Simulation summary

Al(CH3)Br* → Al(CH3)* + Br* step on Al-terminated D0₂₃-ZrAl3(110) / harmonic transition-state theory on RPBE//rev-vdW-DF2 / log10 kf(200 °C) in s⁻¹ 11.8 / log10 kf(300 °C) in s⁻¹ 11.9 / log10 kf(400 °C) in s⁻¹ 12.0 / lg(k_rev/s⁻¹) at 300 °C, site-normalised, unit coverages 10.4
clean Ir(111), band of the symmetric W-Cl stretch of Cl bonded to Ir and W (one mode per cell) at the reacting site after the step WCl5 → WCl4* + Cl*, computational cell 1.0 nm² in area / rev-vdW-DF2 (remark: not checked against measurements; the product may have lower forms) / infrared intensity per cell for polarization perpendicular to the surface 0.7 km/mol
dissociative ionization of gaseous YCl2(NiPr2) to YCl2⁺ + NiPr2 + 2e⁻ by electron impact / r2SCAN-D4//ωB97X-D3(BJ) (remark: not checked against measurements) / 0 K thermochemical limit for the reaction 10.26 eV
amorphous InGaZnO4, reaction Ga-O + H2O → Ga-OH + H-O of one molecule with one Ga-O bond, at one 1.87 Å bond picked as typical, with the attacked Ga bonded to 5 O, and the leaving O to 1 Ga, 2 Zn and 1 In at angles of 103°, 106° and 131° to the bond, with the molecule beside it, before it reacts / r2SCAN+rVV10 (remark: a learned potential made the glass; other bonds change too) / QTAIM charge of the attacked Ga center 1.90 e / leaving O Bader charge -1.30 e / QTAIM charge of the molecule's O atom -1.32 e / transferred-H Bader charge 0.64 e
decomposition of chemisorbed or physisorbed CHCHCHCHCH to surface-bound CHCHCHCHC and H on Al/Ru-terminated RuAl(110) / RPBE//rev-vdW-DF2 (remark: not checked against measurements) / reaction energy relative to isolated adsorbed species, without coadsorbate interactions -0.76 eV
hafnium zirconate (HfZrO4) (Pc), pair made of Hf-site W and a Hf vacancy (W_Hf–V_Hf), polar orthorhombic phase, Hf and Zr in alternate (001) planes, charge -3, spin 1/2, about C1 symmetry, nucleus: Zr with 7 O at 1.94 to 2.46 Å, 3.87 Å from the atom with the most spin / PBEsol on HSE06 geometries / atomic spin population (Voronoi partitioning) 0.005 electrons
amorphous oxide of In and Ga in the atomic ratio 1:2, O atom (bonded to 3 Ga; 2.78 Å from the defect) at an O vacancy (charge +2; the missing O was bonded to 3 Ga; nearest metals Ga at 2.0 Å, Ga at 2.1 Å, Ga at 2.2 Å, In at 3.2 Å and Ga at 3.7 Å) / HSE06 on r2SCAN geometries (remark: such values missed their lab check; a learned potential made the glass; includes a lasting rearrangement of the glass) / C_Q(¹⁷O) 6.90 MHz
gaseous SbH2(OtBu), name: (tert-butoxo)dihydridoantimony / CCSD(T)//ωB97X-D3(BJ) (remark: not checked against measurements; the ion is at best metastable) / adiabatic IP 8.65 eV